crystal, symmetry, system, method, result, expt.
R-Nb2O5, -, (100) in-plane biaxial strain of -0.75%, DFT-HSE06, effective mass of electrons 0.62 m_e, "Nb2O5 (α): electron mass 4 m_e (oxygen-deficient, n-type, Seebeck effect)"
CuAlTe2, "R3m, No. 160", -, DFT-PBEsol, optical reflectivity at a wavelength of 589 nm 32.83 %; real refractive index (589 nm) 3.559; extinction coefficient k at 589 nm 0.638; real refractive index (193 nm) 1.326; extinction coefficient k at 193 nm 2.122, "CuAlTe2 (chalcopyrite, I-42d): refractive index 3.3"
SrAl2PbO6, "R32, No. 155", -, DFT-PBEsol, formation energy from the elements -2.36 eV/atom, -
InAl2P2As, "Imm2, No. 44", -, AFQMC, cohesive energy E_c 3.875 eV/atom, -